Simulation summary

[r2SCAN] IrO₂ in P4₂/mnm, tetragonal, substitutional Ca on the Ir site, chemical potentials bounded by the elemental phases or spontaneous vacancy formation, competing compounds not considered (remark: not checked against measurements): Ca impurity formation energy in the Ir-rich limit, referenced to bulk Ca = -3.15 eV, Ca impurity formation energy in the O-rich limit, referenced to bulk Ca = -6.00 eV
[PBEsol on HSE06 geometries] wurtzite AlN in P63mc, Ge on Al's site next to Sc on Al's site, charge 0, spin 1/2, about C1 symmetry, nucleus: Ge with 4 N at 1.89 to 1.97 Å, part of the defect and with the most spin (remark: this charge is never the stable one): nuclear quadrupole coupling constant C_Q of ⁷³Ge = -13.3 MHz, integrated spin magnetization in the atom's Voronoi volume = 0.216 electrons
[harmonic transition-state theory on RPBE//rev-vdW-DF2] reaction Hf(NH2)CpCl* → Hf(HCl)Cp(NH)* on Hf/N-terminated HfN(100) (remark: the path's real top is probably higher; probably too high; only an estimate, as no saddle converged): decadic logarithm of the forward rate coefficient in s⁻¹ at 200 °C = -18.9, decadic logarithm of the forward rate coefficient in s⁻¹ at 300 °C = -13.2, decadic logarithm of the forward rate coefficient in s⁻¹ at 400 °C = -9.1
[r2SCAN ΔSCF on r2SCAN+rVV10 geometries] bare Mo(110) surface, C atom (bonded to 3 H, and to 3 Mo of the surface) of intact adsorbed CH3, surface coverage 0.89 nm⁻²: C 1s core-level binding energy (CLBE, Fermi-level reference, aligned to one measured peak) = 284.18 eV
[r2SCAN+rVV10] hydroxylated monoclinic ZrO₂(-111) with 4.5×10¹⁴ cm⁻² bridging OH groups, reaction O-H* + TaCl5 → O-TaCl4* + HCl (first ligand exchange), surface cell area 1.33 nm² (remark: a more strongly bound state lies off this path): ZPE correction to the adsorption energy of the unreacted adsorbed state = 0.00 eV
[rev-vdW-DF2] Si₃H₈ adsorbed on Si-terminated Mo₃Si(110) precovered with 5.9 I per nm², 1.35 nm² surface supercell (remark: it may split as it lands): longest Si-H bond length in the adsorbate = 1.50 Å, internal Si-Si bond length of the adsorbate = 2.35 Å
[r2SCAN+rVV10 on r2SCAN geometries] interstitial Ag in 42% H a-SiC:H, +1 charge state, Fermi level at the middle of the gap, averaged over supercells using the most stable site in each (remark: not checked against measurements; the glass is a bond-switching model): solution energy with bulk silver as the reference state = 2.45 eV, E_sol vs. isolated Ag atom = -0.72 eV
[LC-ωPBE + transition-state theory with a kT/h prefactor] an O vacancy near the interface of SiO2 on the polar faces of Al0.25Ga0.75N, 3.0 Å into the amorphous SiO2 from interface 1, the metal face, (0001), of Al0.25Ga0.75N against SiO2, total charge 0, reaction: Si-Si + a free H atom → Si• + H-Si, or a bridge of H (remark: one path at one site in one model; not checked against measurements): common logarithm of the forward rate coefficient in s⁻¹, with zero-point correction, at 125 °C = 9.8, common logarithm of the forward rate coefficient in s⁻¹, with zero-point correction, at 400 °C = 11.3, log10 of the backward rate constant in s⁻¹, including ZPE correction, at 125 °C = 5.1, log10 of the backward rate constant in s⁻¹, including ZPE correction, at 400 °C = 8.5
[DD-r2SCAN] monoclinic Ga₂O₃, pair made of an O-site vacancy and substitutional C on the O site, on O bonded to 3 Ga at 1.91 Å on average and O bonded to 4 Ga at 2.01 Å on average, magnetization 1 μB per cell at charge +1 and 0 μB per cell at charge 0, not the lowest-energy form at charge 0 (remark: one charge is never the lowest (negative U); the host also self-traps holes; such barriers missed their lab check, and real ones can be far lower): Marcus activation energy for hole capture by the defect in charge state 0 = 2.26 eV
[PBEsol at r2SCAN's lattice] rhombohedral perovskite LaAlO₃, pair made of substitutional Sr on the La site and substitutional N on the O site, charge +2, C1 symmetry, local vibrational mode: the 3rd highest of 3 found about its light atoms (remark: its lab check passed, but had no case like this; may lie within the host's longitudinal optical band): ν_harm = 762 cm^-1
[ωB97X-D3(BJ)] gas-phase ligand exchange Co(Me-amd)2 + Zn(C2H5)2 → Co(Me-amd)(C2H5) + Zn(Me-amd)(C2H5), Me-amd: N,N'-dimethylacetamidinate (remark: a ground state's spin is unsure): distance between the newly bonded Co and C atoms in the first product = 1.98 Å, Mayer bond index for the Co-C bond formed in the first product = 0.99, q_Hirshfeld(Co) in product 1 = 0.41 e
[RPBE on r2SCAN geometries] NbN in P-6m2, hexagonal, Os diffusing by the vacancy mechanism, substitutional on the N site, paired with V_N (remark: the same calculation in r2SCAN missed its lab check; may not be converged with the cell's size): activation energy of diffusion at a fixed vacancy concentration = 1.23 eV